amorphous InGaZnO4, O atom (bonded to 2 In, 1 Ga and 1 Zn; 2.71 Å from the defect) at an O vacancy holding one H (charge -1; as H on metal; the missing O was bonded to 1 In, 1 Ga and 2 Zn; nearest metals Zn at 1.9 Å, Zn at 2.1 Å, In at 2.7 Å, Ga at 2.7 Å and Zn at 3.1 Å) by HSE06 on r²SCAN geometries (remark: such values missed their lab check; a learned potential made the glass; metals trap two of the electrons, and in HSE06 such forms are almost never as stable as charge +1) => ¹⁷O quadrupole coupling constant (C_Q) -1.41 MHz